DFT results

[DFT-r2SCAN] PdAl₄Si [R-3m, no. 166]: ratio of absorption cross-section to particle volume for a small sphere suspended in water at wavelengths of 400 to 700 nm = 12 μm²/μm³, ratio of absorption cross-section to particle volume for a small sphere suspended in water at wavelengths of 700 to 1350 nm = 5.0 μm²/μm³
[DFT-r2SCAN] Fe3RhAs4 [Pm]: Fe 3d contribution to N(EF) in states per eV per Fe atom = 0.62, Rh 4d contribution to N(EF) in states per eV per Rh atom = 0.31, As 4s contribution to N(EF) in states per eV per As atom = 0.024, As 4p contribution to N(EF) in states per eV per As atom = 0.14
[DFT-r2SCAN] LaCoSi₃ [Cmmm, no. 65]: mean Bader charge on lanthanum atoms = 1.45 e, mean Bader charge on cobalt atoms = -0.73 e, mean Bader charge on silicon atoms = -0.24 e
[DFT-r2SCAN] La₃Ni₂Pt₁₃ [P6/mmm, no. 191]: average volume per atom = 18.1 Å³ per atom
[r2SCAN+rVV10] C9H8ClCoN3O3 [Cc]: local magnetic moment on Co = 2.56 Bohr magnetons, local magnetic moment on Cl = 0.05 Bohr magnetons
[DFT-r2SCAN] Y₃Pt₂Al₉ [Immm, no. 71]: reflectance at 450 nm = 54 %, reflectance at 550 nm = 55 %, reflectance at 633 nm = 56 %, reflectance at 650 nm = 56 %
[DFT-r2SCAN] YCo₆Si₆ [P6/mmm, no. 191]: distance between nearest silicon atoms = 2.28 Å, shortest Co–Si bond length = 2.34 Å, shortest Y–Si bond length = 2.64 Å
[r2SCAN+rVV10 shifted to the HSE06 gap] CrPSe3 [P21/m]: refractive index at 589 nm for light polarized along b = 3.86, index of refraction at 589 nm almost perpendicular to the ab-plane = 3.12, refractive index at 589 nm for light polarized at 6° to a = 4.29
[DFT-HSE06] K3NaMo2O8 [C2/c]: theoretical Eg = 5.98 eV
[DFT-r2SCAN] CaZr₂F₁₀ [C2/c, no. 15]: formation energy from the elements = -4.07 eV atom⁻¹
[DFT-r2SCAN] MgCd₂WO₆ [P2₁/c, no. 14]: formation energy from the elements = -2.08 eV atom⁻¹
[DFT-r2SCAN] HfZr₂Al [P4/mmm, no. 123]: average volume per atom = 21.3 Å³ per atom
[DFT-r2SCAN] HfZr2TiN4 [P2/m]: unscreened Drude plasma energy = 7.47 eV, minimum unscreened plasma energy over polarizations = 7.16 eV, energy of the lowest plasmon mode = 3.15 eV, width of the transparency window above the plasmon = 0.00 eV, −ε′/ε″ (633 nm) = 4.2, solar absorptance at zero transmittance = 17 %
[DFT-r2SCAN] K3CuMg2Cl9 [C2/m]: average electron effective mass = 4.60 m_0
[r2SCAN+U] Na₄Sc₃VO₈ [R-3m, no. 166]: splitting between the top valence band and the next same-spin band = 0.00 eV
[DFT-r2SCAN] Bi2SnF8 [C2/m]: shortest Bi–F bond length = 2.32 Å, shortest Sn–F bond length = 2.50 Å
[r2SCAN+rVV10] palladium ditelluride [Pnnm, no. 58]: interband imaginary permittivity ε″ at 3 eV = 10, interband imaginary permittivity ε″ at 5 eV = 5.8
[DFT-r2SCAN] BaIn₃Sn [Imm2, no. 44]: interband imaginary permittivity ε″ at 3 eV = 14, interband imaginary permittivity ε″ at 5 eV = 4.4
[DFT-r2SCAN] CaRu₂Zn₂B [P4/mmm, no. 123]: local magnetic moment on Ru = 0.17 Bohr magnetons
[DFT-r2SCAN] PtGaGe [F-43m]: wavelength of the reflectance dip = 490 nm, reflectance at the dip = 49 %
[DFT-r2SCAN] La2Rh4Sb3Te [P-4m2]: maximum ρλ over the transport axes = 50.7 ×10⁻¹⁶ Ω m²
[DFT-r2SCAN] K₂HfGe₂O₇ [C2/c, no. 15]: electron occupation of the 4p subshell per germanium atom = 1.0, Ge 4p-band center vs. VBM (occupied states) = -3.62 eV, electron occupation of the 2p subshell per oxygen atom = 5.1, O 2p-band center vs. VBM (occupied states) = -1.80 eV
[r2SCAN+rVV10] Gd(C₂O₄)Cl·3H₂O [P2₁/c, no. 14]: magnitude of the Cl quadrupole coupling constant = 1.74 MHz, highest nuclear quadrupole resonance frequency of chlorine = 0.993 MHz
[r2SCAN+U] Rb₂UBr₅F [Cm, no. 8]: average QTAIM atomic volume of Rb = 31.2 Å3, average QTAIM atomic volume of U = 19.6 Å3, average QTAIM atomic volume of Br = 42.6 Å3, average QTAIM atomic volume of F = 19.3 Å3